First-principles data

DFT (r2SCAN) run on Na2Mn2SnS6 (space group C2/m) finished: Mn 3d orbital occupancy per atom = 5.2, occupied Mn 3d band center relative to the valence band maximum = -2.95 eV, Sn 5s orbital occupancy per atom = 1.2, occupied Sn 5s band center relative to the valence band maximum = -8.27 eV, Sn 5p orbital occupancy per atom = 2.0, S 3p orbital occupancy per atom = 4.8
DFT (r2SCAN) run on Nb3 Pt2 V3 (space group R32, no. 155) finished: Nb 4d orbital occupancy per atom = 4.3, normalized first moment of the occupied Nb 4d projected density of states about EF = -2.50 eV, V 3d orbital occupancy per atom = 3.9, normalized first moment of the occupied V 3d projected density of states about EF = -1.65 eV, Pt 5d orbital occupancy per atom = 8.7, normalized first moment of the occupied Pt 5d projected density of states about EF = -4.58 eV
DFT (r2SCAN) run on O7 P2 Rb4 (space group P63/mmc, no. 194) finished: Rb 4p orbital occupancy per atom = 6.0, occupied Rb 4p band center relative to the valence band maximum = -9.20 eV, P 3p orbital occupancy per atom = 1.1, occupied P 3p band center relative to the valence band maximum = -4.74 eV, O 2p orbital occupancy per atom = 5.1, occupied O 2p band center relative to the valence band maximum = -2.28 eV
DFT (r2SCAN) run on Ag2 Al1 Au4 (space group Cmmm, no. 65) finished: Ag 4d orbital occupancy per atom = 9.9, normalized first moment of the occupied Ag 4d projected density of states about EF = -4.53 eV, Au 5d orbital occupancy per atom = 9.7, normalized first moment of the occupied Au 5d projected density of states about EF = -4.85 eV, Al 3p orbital occupancy per atom = 2.5, normalized first moment of the occupied Al 3p projected density of states about EF = -5.27 eV
DFT (r2SCAN) run on MgCu15Zn4 (space group P4/mmm) finished: Cu 3d orbital occupancy per atom = 9.8, normalized first moment of the occupied Cu 3d projected density of states about EF = -3.23 eV, Zn 3d orbital occupancy per atom = 10, normalized first moment of the occupied Zn 3d projected density of states about EF = -7.73 eV
DFT (r2SCAN) run on B1 Rh3 (space group Cmcm, no. 63) finished: Rh 4d orbital occupancy per atom = 8.2, normalized first moment of the occupied Rh 4d projected density of states about EF = -3.04 eV, B 2p orbital occupancy per atom = 2.3, normalized first moment of the occupied B 2p projected density of states about EF = -5.01 eV
DFT (r2SCAN) run on Pt1 Sn1 Y1 (space group Pnma, no. 62) finished: Sn 5p orbital occupancy per atom = 3.0, normalized first moment of the occupied Sn 5p projected density of states about EF = -3.15 eV
r²SCAN+U run on K2 Na2 Np1 O4 (space group C2/m, no. 12) finished: O 2p orbital occupancy per atom = 5.0, occupied O 2p band center relative to the valence band maximum = -2.69 eV